Computed values

Q: What does DFT (PBEsol) give for a film, in (101) orientation, of BaMgAu (about 12 Å thick (on the ordered crystal's own axes), with Cu for the outermost Au)?
A: The vacuum work function is 3.3 eV.

Q: What does PET-MAD-S 1.6 (machine-learned potential) give for the (100) surface of CdZn4S4Se (I-4m2) (5.8 Å film)?
A: The surface formation energy is 0.5 J/m^2.

Q: What does DFT (PBEsol) give for Nb2CuC (P63/mmc, no. 194)?
A: The formation energy per atom is -0.2 eV/atom.

Task: estimate the r2SCAN meta-GGA result for MnNiS4 (Imma, no. 74) (remark: not the ground state).
Answer: density of states within about 0.4 eV of the Fermi energy 0.257 states/eV per atom, spin polarization near EF -6.46 % and max. atomic spin moment ms 3.040 Bohr magnetons

Task: estimate the SCAN result for a neutral native S interstitial (S_{i}) in Cd6S5Se (Cm, no. 8) (24-atom cell).
Answer: theoretical maximum gap around the Fermi energy 1.119 eV and theoretical energy separation between the highest filled and lowest empty states 1.119 eV

Task: estimate the HSE06 hybrid DFT result for a neutral vacancy on the Ti sublattice (VTi) in TiGeO4 (Pmc21, no. 26) (24-atom cell).
Answer: theoretical energy separation between the highest filled and lowest empty states 2.231 eV, net magnetic moment of the simulation cell (spin only) 2 Bohr magnetons and max. atomic spin moment ms 0.716 Bohr magnetons

Q: What does HSE06 hybrid DFT give for the (10-10) facet of Au7Cu2 (P-62m, no. 189) (20.0 Å film)?
A: The theoretical band gap Eg is 0.0 eV.

Task: estimate the LC-ωPBE result for Na2MoF6 (P-31m, no. 162) (remark: doubtful).
Answer: theoretical maximum gap around the Fermi energy 8.538 eV

Task: estimate the optPBE-vdW result for a neutral vacancy on the Cu sublattice (VCu) (site 1 of 5) in ScZrCu10 (Pmmm, no. 47) (24-atom cell, from the pure elements) (remark: doubtful: it includes the strain energy of another functional's geometry).
Answer: ΔEf 0.6 eV

Task: estimate the HSE06 hybrid DFT result for the (100) facet of InGa4P2As3 (I-4m2, no. 119) (4.0 Å film).
Answer: surface formation energy 0.5 J/m^2

Q: What does OFR2 give for LuHf2In5 (Cmmm) (remark: doubtful: it includes the strain energy of another functional's geometry)?
A: The enthalpy of mixing ΔH_mix from the Cmmm end members Lu3In5 and Hf3In5 is 61.37 meV/atom.

Task: estimate the BEEF-vdW result for La2AgAl7 (P-4m2, no. 115).
Answer: density of states within about 0.4 eV of the Fermi energy 0.402 states/eV per atom

Task: estimate the r2SCAN+SOC result for Sb substituting for Sn (site 1 of 4) in SnGe (R3m) (1 in 16).
Answer: density of states within about 0.4 eV of the Fermi energy 0.148 states/eV per atom

Task: estimate the r2SCAN meta-GGA result for the (10-10) facet of TaIrAl (P-62m, no. 189) (6.4 Å film).
Answer: mean nearest-neighbor separation 2.581 angstrom, separation of the film's two opposite outermost atomic planes 4.574 angstrom and separation of the closest pair of atoms 2.454 angstrom

Task: estimate the DFT (PBEsol) result for the (010) facet of Au4Cu5Zn (C2/m, no. 12) (5.8 Å film).
Answer: surface formation energy 1.4 J/m^2

Q: What does optPBE-vdW give for the (110) facet of TiTa2Te4 (C2/m, no. 12) (10.4 Å film) (remark: doubtful: it includes the strain energy of another functional's geometry)?
A: The surface formation energy is 0.7 J/m^2.

Task: estimate the HSE06+D3(BJ) result for a neutral S interstitial in Hf3NbS8 (P-3m1) (36-atom cell).
Answer: density of states within about 0.4 eV of the Fermi energy 0.154 states/eV per atom

Task: estimate the MACE-MPA-0 (machine-learned potential) result for Ca2Sc2Sb2P (I4/mmm, no. 139).
Answer: formation energy per atom -1.1 eV/atom

Q: What does r2SCAN+D3(BJ) give for a Sb substitutional on Te (SbTe) (next to 1 Hg and 3 Zn) in HgZnSTe (P2, no. 3) (16.7% Sb)?
A: The unit cell dimension a is 7.327 angstrom, the unit-cell edge length b is 4.210 angstrom, the length of lattice vector c is 9.463 angstrom, the average nearest-neighbor distance at the 4-coordinate dopant site is 2.660 angstrom and the atomic volume change ΔΩ/Ω0 is -0.020 %.

Task: estimate the DFT (PBEsol) result for the (0001) facet of Mg2In3 (R-3m, no. 166) (12.2 Å film).
Answer: vacuum work function 4.1 eV

Q: What does r2SCAN meta-GGA give for the (001) facet of Hf4NbN5 (I4/m, no. 87) (9.0 Å film)?
A: The density of states within about 0.2 eV of the Fermi energy is 0.354 states/eV per atom.

Q: What does HSE06 hybrid DFT give for a Sc substitutional on Y (ScY) in MgYAu4Zn2 (R-3m, no. 166) (1 in 4)?
A: The energy of substitution is 0.4 eV.

Task: estimate the DFT (PBEsol) result for LiZn2GaSe4 (I-42m, no. 121).
Answer: unit cell dimension a 5.714 angstrom, length of lattice vector c 11.13 angstrom, density ρ 4.784 g cm⁻³, mean nearest-neighbor separation 2.439 angstrom and Zn–neighbour distance averaged over the 4 closest atoms 2.447 angstrom

Q: What does HSE06 hybrid DFT give for a film, in (001) orientation, of Ni2AuCu8 (about 11 Å thick (on the ordered crystal's own axes))?
A: The density of states within about 0.2 eV of the Fermi energy is 0.283 states/eV per atom.

Task: estimate the SCAN result for Ag3VS3Se (R3m).
Answer: theoretical band gap Eg 0.8 eV

Task: estimate the DFT (PBEsol) result for the (10-10) facet of Pd5Ni (R32, no. 155) (5.4 Å film).
Answer: magnetic moment 0.5 μB/atom

Q: What does HSE06 hybrid DFT give for the (100) facet of BaMnP (P4/nmm, no. 129) (7.5 Å film)?
A: The magnetic moment is 0.9 μB/atom.

Q: What does MS2 give for a neutral Si-on-Mo antisite in W2MoSiC4 (P3m1) (32-atom cell, from the pure elements) (remark: doubtful: it includes the strain energy of another functional's geometry)?
A: The ΔEf is -0.7 eV.

Q: What does DFT-LDA give for a neutral Sn antisite on the Ga site (SnGa) in In2Ga2SnO8 (C2/m, no. 12) (39-atom cell, from the pure elements) (remark: doubtful: it includes the strain energy of another functional's geometry)?
A: The ΔEf is 1.0 eV.

Q: What does HISS give for RbGdSe2 (R-3m, no. 166)?
A: The theoretical band gap Eg is 2.9 eV.

Q: What does HSE06 hybrid DFT give for ordered Hg0.4Zn0.6Te (Cm, no. 8)?
A: The volume per atom is 31 Å³/atom.

Q: What does DFT (PBEsol) give for a Zn substitutional on In (ZnIn) in Sr2MgIn2 (P4/mbm, no. 127) (1 in 12) (remark: doubtful)?
A: The density of states within about 0.4 eV of the Fermi energy is 0.843 states/eV per atom.